DFT results

HSE06+D3(BJ) predicts that an ultrathin sheet of In2Te3 (diindium tritelluride) [P1, no. 1] (1L) has an electron affinity χ of 4.11 eV.
r2SCAN-L predicts that iron on the nickel site (Fe_{Ni}) (next to 3 Ge and 3 Si) in Ge5 Ni4 Pt4 Si3 [Cm, no. 8] (1/8 substitution) (remark: doubtful: it includes the strain energy of another functional's geometry) has a substitution energy E_sub of 0.29 eV.